First-principles data

When BaMg2P2 (0001) on top of CaF2 (111) is calculated with r2SCAN+rVV10, the ideal work of separation (W_sep) is 0.51 J m-2, the closest atomic contact across the interface is 2.03 angstrom and the interface dipole is 0.85 eV.
When CuAlS2 (110) on top of CuGaS2 (110) is calculated with r2SCAN+rVV10, the ideal work of adhesion is 1.49 J m-2, the minimum atom–atom separation across the interface is 2.26 angstrom and the interface dipole is 0.09 eV.
When PdSi (011) on top of Sb (0001) is calculated with r2SCAN+rVV10, the ideal work of separation (W_sep) is 0.89 J m-2, the closest atomic contact across the interface is 2.61 angstrom and the contact potential difference V_CPD is 0.54 eV.
We ran r2SCAN+rVV10 on PbZrO3 (011) on top of Pb2O3 (10-2) and found that its ideal work of separation (W_sep) is 1.15 J m-2, its closest atomic contact across the interface is 2.18 angstrom and its interface dipole is 0.43 eV.
We ran r2SCAN+rVV10 on Ni3Sn4 (20-1) on top of BaCl2 (001) (remark: this method failed a lab check: work of separation) and found that its ideal work of separation (W_sep) is 0.45 J m-2.
When VB (001) on top of MoB2 (10-14) is calculated with r2SCAN+rVV10, the ideal work of separation (W_sep) is 5.10 J m-2, the closest atomic contact across the interface is 1.81 angstrom and the contact potential difference V_CPD is -0.76 eV.
We ran r2SCAN+rVV10 on GaS (0001) on top of PbSe (100) and found that its ideal work of separation (W_sep) is 0.30 J m-2, its closest atomic contact across the interface is 3.58 angstrom and its interface dipole is -0.07 eV.
We ran r2SCAN+rVV10 on Fe2B (001) on top of RuGe (100) (remark: this method failed a lab check: work of separation) and found that its ideal work of separation (W_sep) is 3.90 J m-2.
When F-43m SiC(100) on Pa-3 RuSe2(100) is calculated with r2SCAN+rVV10, the ideal work of separation (W_sep) is 3.24 J m-2, the closest atomic contact across the interface is 1.93 angstrom and the interface dipole is 1.59 eV.
When Fm-3m YSe(100) on P4/nmm LaOBr(001) is calculated with r2SCAN+rVV10 (remark: this method failed a lab check: work of separation), the ideal work of separation (W_sep) is 0.67 J m-2.
We ran r2SCAN+rVV10 on Fm-3m ThN(100) on R-3 ZnTiO3(0001) (remark: this method failed a lab check: work of separation) and found that its ideal work of separation (W_sep) is 2.01 J m-2.
When ZrOS (110) on top of Ca3WO6 (10-1) is calculated with r2SCAN+rVV10, the ideal work of separation (W_sep) is 1.98 J m-2, the closest atomic contact across the interface is 2.06 angstrom and the interface dipole is 1.48 eV.
When bilayer NaW2O2Br6 is calculated with r2SCAN+rVV10, the work of adhesion (W_ad) is 0.242 J m-2, the k_s is 18.3 GPa/nm and the vertical gap between the layers' outermost atomic centres is 2.352 angstrom.
We ran r2SCAN+rVV10 on P6/mmm TaB2(10-12) on Pm-3n V3Ge(100) and found that its ideal work of separation (W_sep) is 4.41 J m-2, its closest atomic contact across the interface is 2.12 angstrom and its contact potential difference V_CPD is 0.54 eV.
When the TeO2 (100) (paratellurite structure)/Ba (110) interface is calculated with r2SCAN+rVV10 (remark: the interface didn't stay intact; this method failed its lab check), the separation work is 6.15 J m-2, the work of adhesion (capped at twice the metal surface energy) is 0.80 J m-2 and the contact angle is 0 degrees.
When TiO2 (110) (P42/mnm) on top of ScPtSb (110) is calculated with r2SCAN+rVV10, the ideal work of separation (W_sep) is 1.58 J m-2, the closest atomic contact across the interface is 1.96 angstrom and the interface dipole is 0.71 eV.